First-principles data

r²SCAN gives Ti$_{4}$Ru$_{3}$Ag intermetallic (space group Pmmm, no. 47) (keeping the Ti$_{4}$Ru$_{3}$Cu lattice) a computed energy band gap of 0.00 eV.

GW (G0W0@r2SCAN) gives the magnesium cadmium oxide Mg$_{2}$CdO$_{3}$ (space group P$\bar{3}$m1, no. 164) a computed energy band gap of 4.06 eV.

r²SCAN gives Nb (space group Im-3m) (-1% biaxial strain in the (001) plane) a computed energy band gap of 0.00 eV. In the lab, unstrained Nb (Im-3m) shows a band gap of 0 eV (a metal, no gap).

r²SCAN predicts that the hafnium titanium tungsten nitride HfTi$_{2}$WN$_{4}$ (space group Pmm2, no. 25) has a computed energy band gap of 0.00 eV.